Simulation summary

Formula, System, Functional, Remark, Upper-bound log₁₀[k∞(100 °C)/(cm³ molec⁻¹ s⁻¹)], Upper-bound log₁₀[k∞(200 °C)/(cm³ molec⁻¹ s⁻¹)], Upper-bound log₁₀[k∞(300 °C)/(cm³ molec⁻¹ s⁻¹)], Upper-bound log₁₀[k∞(400 °C)/(cm³ molec⁻¹ s⁻¹)]
gas-phase reaction TiHF3 + H2 → TiH2F2 + HF, -, collision-limit rate theory on ωB97M-V//ωB97X-D3(BJ), "this method missed its lab check on rates; no saddle was found, and the real rate may be far lower", -36.1, -30.1, -26.2, -23.5
gas-phase reaction Hf(OH)F3 + H2O → Hf(OH)2F2 + HF, -, collision-limit rate theory on PBE0-D3(BJ)//ωB97X-D3(BJ), "the same calculation in ωB97M-V missed its lab check on rates; no saddle was found, and the real rate may be far lower", -15.5, -14.1, -13.1, -12.4
ligand-exchange pathway from CuI + Al(CH3)2Cl to CuCl + Al(CH3)2I in the gas phase, -, collision-limit rate theory on r²SCAN-D4//ωB97X-D3(BJ), "not checked against measurements; no saddle was found, and the real rate may be far lower; the pair may be trapped as a complex", -17.4, -15.7, -14.6, -13.8
ligand-exchange pathway from HfH2I2 + AlH3 to HfH3I + AlH2I in the gas phase, -, collision-limit rate theory on PW6B95-D3(BJ)//ωB97X-D3(BJ), "not checked against measurements; no saddle was found, and the real rate may be far lower; the pair may be trapped as a complex", -16.3, -14.7, -13.6, -12.8
gas-phase protolysis TiH2CpCl + H2 → TiH3Cp + HCl, -, collision-limit rate theory on PBE0-D3(BJ)//ωB97X-D3(BJ), "the same calculation in ωB97M-V missed its lab check on rates; no saddle was found, and the real rate may be far lower", -36.4, -30.3, -26.3, -23.5
the gas-phase oxidative addition Ru(cod)(CO)2 + Si2H6 → Ru(SiH3)2(cod)(CO)2, "cod: 1,5-cyclooctadiene", collision theory for hard spheres 5 Å across, "not checked against measurements; no saddle was found, and the real rate may be far lower; may be far slower at low pressure", -9.5, -9.5, -9.4, -9.4
ligand-exchange pathway from CuI + SiH2Cl2 to CuH + SiHCl2I in the gas phase, -, collision-limit rate theory on CCSD(T)//ωB97X-D3(BJ), "not checked against measurements; no saddle was found, and the real rate may be far lower; a second search found a slower path, over a saddle", -21.9, -19.3, -17.5, -16.3
ligand-exchange pathway from SnCl2 + Ga(CH3)3 to Sn(CH3)Cl + Ga(CH3)2Cl in the gas phase, -, collision-limit rate theory on PBE0-D3(BJ)//ωB97X-D3(BJ), "not checked against measurements; no saddle was found, and the real rate may be far lower", -10.2, -10.0, -9.9, -9.8
gas-phase reaction Sn(OH)Cl + H2O → Sn(OH)2 + HCl, -, collision-limit rate theory on PBE0-D3(BJ)//ωB97X-D3(BJ), "the same calculation in ωB97M-V missed its lab check on rates; no saddle was found, and the real rate may be far lower", -19.6, -17.5, -16.1, -15.1
ligand-exchange pathway from ZrH2Cl2 + BH3 to ZrH3Cl + BH2Cl in the gas phase, -, collision-limit rate theory on PW6B95-D3(BJ)//ωB97X-D3(BJ), "not checked against measurements; no saddle was found, and the real rate may be far lower; the pair may be trapped as a complex", -25.6, -22.0, -19.6, -18.0
gas-phase oxidative addition Ir(hfac)(CO) + HI → IrH(hfac)I(CO), hfac: hexafluoroacetylacetonate, collision theory for hard spheres 5 Å across, "not checked against measurements; no saddle was found, and the real rate may be far lower; may be far slower at low pressure", -9.7, -9.6, -9.6, -9.5
gas-phase insertion pathway from HfF4 + GeH2 to Hf(GeH2F)F3, -, collision-limit rate theory on PBE0-D3(BJ)//ωB97X-D3(BJ), "the same calculation in ωB97M-V missed its lab check on rates; no saddle was found, and the real rate may be far lower; may be far slower at low pressure; the bond is only partly broken in the product", -9.5, -9.5, -9.4, -9.4
the gas-phase ligand exchange ScH2Cl + BH3 → ScH3 + BH2Cl, -, collision-limit rate theory on PW6B95-D3(BJ)//ωB97X-D3(BJ), "not checked against measurements; no saddle was found, and the real rate may be far lower; the pair may be trapped as a complex", -27.8, -23.9, -21.3, -19.5
gas-phase protolysis Ni(tmeda)Cl2 + H2O2 → Ni(tmeda)(OOH)Cl + HCl, tmeda: tetramethylethylenediamine, collision-limit rate theory on ωB97M-V//ωB97X-D3(BJ), "this method missed its lab check on rates; no saddle was found, and the real rate may be far lower", -20.5, -18.3, -16.8, -15.8
gas-phase reaction TiH3Cl + H2 → TiH4 + HCl, -, collision-limit rate theory on PBE0-D3(BJ)//ωB97X-D3(BJ), "the same calculation in ωB97M-V missed its lab check on rates; no saddle was found, and the real rate may be far lower", -37.3, -31.2, -27.3, -24.6
gas-phase reaction HfH3Cl + H2 → HfH4 + HCl, -, collision-limit rate theory on PBE0-D3(BJ)//ωB97X-D3(BJ), "the same calculation in ωB97M-V missed its lab check on rates; no saddle was found, and the real rate may be far lower", -38.5, -32.2, -28.2, -25.3
the gas-phase ligand exchange CuI + Al(N(CH3)2)3 → Cu(N(CH3)2) + Al(N(CH3)2)2I, -, collision-limit rate theory on r²SCAN-D4//ωB97X-D3(BJ), "not checked against measurements; no saddle was found, and the real rate may be far lower; the pair may be trapped as a complex", -22.1, -19.0, -17.0, -15.6
ligand-exchange pathway from CuI + TiCl4 to CuCl + TiCl3I in the gas phase, -, collision-limit rate theory on PW6B95-D3(BJ)//ωB97X-D3(BJ), "not checked against measurements; no saddle was found, and the real rate may be far lower; one step's saddle wasn't found in DFT", -16.5, -14.9, -13.9, -13.2
ligand-exchange pathway from HfH2(CH3O)2 + BH3 to HfH3(CH3O) + BH2OCH3 in the gas phase, -, collision-limit rate theory on CCSD(T)//ωB97X-D3(BJ), "not checked against measurements; no saddle was found, and the real rate may be far lower; the pair may be trapped as a complex", -17.8, -16.0, -14.8, -13.9
the gas-phase protolysis Hf(NH2)F3 + NH3 → Hf(NH2)2F2 + HF, -, collision-limit rate theory on ωB97M-V//ωB97X-D3(BJ), "this method missed its lab check on rates; no saddle was found, and the real rate may be far lower", -25.1, -21.7, -19.5, -17.9
gas-phase reaction HfF4 + H2O2 → Hf(OOH)F3 + HF, -, collision-limit rate theory on ωB97M-V//ωB97X-D3(BJ), "this method missed its lab check on rates; no saddle was found, and the real rate may be far lower", -13.5, -12.6, -12.0, -11.6
ligand-exchange pathway from TaH2(CH3)Cl2 + BH3 to TaH3Cl2 + BH2CH3 in the gas phase, -, collision theory for hard spheres 5 Å across, "not checked against measurements; no saddle was found, and the real rate may be far lower; the pair may be trapped as a complex", -9.2, -9.2, -9.1, -9.1
gas-phase ligand exchange ScCp2Cl + GeH4 → ScHCp2 + GeH3Cl, -, collision-limit rate theory on PW6B95-D3(BJ)//ωB97X-D3(BJ), "not checked against measurements; no saddle was found, and the real rate may be far lower", -30.3, -25.7, -22.7, -20.5
gas-phase abstraction Ru(CH3)Cp(CO)2 + Cl → Ru(CH2)Cp(CO)2 + HCl, -, collision theory for hard spheres 5 Å across, "not checked against measurements; no saddle was found, and the real rate may be far lower", -9.4, -9.3, -9.3, -9.3
the gas-phase ligand exchange TiH3Br + SiH4 → TiH4 + SiH3Br, -, collision-limit rate theory on CCSD(T)//ωB97X-D3(BJ), "not checked against measurements; no saddle was found, and the real rate may be far lower", -29.0, -24.8, -22.1, -20.2
gas-phase abstraction Pt(MeCp)(CH3)3 + F → Pt(cyclo[C(CH2)CHCHCHCH])(CH3)3 + HF, -, collision theory for hard spheres 5 Å across, "not checked against measurements; no saddle was found, and the real rate may be far lower", -9.3, -9.2, -9.2, -9.2
the gas-phase protolysis ZrHCl3 + H2 → ZrH2Cl2 + HCl, -, collision-limit rate theory on PW6B95-D3(BJ)//ωB97X-D3(BJ), "the same calculation in ωB97M-V missed its lab check on rates; no saddle was found, and the real rate may be far lower", -36.3, -30.3, -26.3, -23.5
gas-phase silylation reaction ScBr3 + SiHCl3 → Sc(SiCl3)Br2 + HBr, -, collision-limit rate theory on CCSD(T)//ωB97X-D3(BJ), "not checked against measurements; no saddle was found, and the real rate may be far lower; an atom bridges the metal and another atom in the product", -30.7, -26.3, -23.5, -21.5
the gas-phase abstraction Ru(C2H5)Cp(CO)2 + Br → Ru(CH3CH)Cp(CO)2 + HBr, -, collision-limit rate theory on ωB97M-V//ωB97X-D3(BJ), "not checked against measurements; no saddle was found, and the real rate may be far lower", -14.0, -12.6, -11.7, -11.0
gas-phase protolytic ligand exchange between InCl3 and HN(CH3)2 forming In(N(CH3)2)Cl2 and HCl, -, collision-limit rate theory on CCSD(T)//ωB97X-D3(BJ), "the same calculation in ωB97M-V missed its lab check on rates; no saddle was found, and the real rate may be far lower; the pair may be trapped as a complex", -20.9, -18.7, -17.2, -16.1
ligand-exchange pathway from CuI + Al(C2H5)3 to Cu(C2H5) + Al(C2H5)2I in the gas phase, -, collision-limit rate theory on PW6B95-D3(BJ)//ωB97X-D3(BJ), "not checked against measurements; no saddle was found, and the real rate may be far lower; the pair may be trapped as a complex", -11.4, -10.8, -10.4, -10.1
gas-phase reaction Sc(NH2)Cl2 + NH3 → Sc(NH2)2Cl + HCl, -, collision-limit rate theory on r²SCAN-D4//ωB97X-D3(BJ), "the same calculation in ωB97M-V missed its lab check on rates; no saddle was found, and the real rate may be far lower; the pair may be trapped as a complex", -24.8, -21.4, -19.2, -17.6